Simulation summary

HISS gives H interstitial near the o-Hf$_{0.5}$Zr$_{0.5}$O$_{2}$(100)/a-Al$_{2}$O$_{3}$ interface (depth of 2.1 Å in amorphous Al$_{2}$O$_{3}$ from interface 2, 1 O neighbor(s) in charge state +1, 1 Al neighbor(s) in charge state -1) (remark: one site in one model; shallow levels aren't counted) a stable charge state with the Fermi level at the VBM of orthorhombic Hf$_{0.5}$Zr$_{0.5}$O$_{2}$ of 1 e and a preferred charge state with E$_{F}$ at the bottom of the conduction band of orthorhombic Hf$_{0.5}$Zr$_{0.5}$O$_{2}$ of -1 e.
HISS gives a single oxygen vacancy near the interface between (100)-oriented orthorhombic Hf$_{0.5}$Zr$_{0.5}$O$_{2}$ and the amorphous SiO$_{2}$ beneath it (0.6 Å from interface 1 on the amorphous SiO$_{2}$ side) (remark: one site in one model; shallow levels aren't counted; includes a wider rearrangement of the stack) a stable charge state with the Fermi level at the VBM of orthorhombic Hf$_{0.5}$Zr$_{0.5}$O$_{2}$ of 2 e and a preferred charge state with E$_{F}$ at the bottom of the conduction band of orthorhombic Hf$_{0.5}$Zr$_{0.5}$O$_{2}$ of 0.00 e.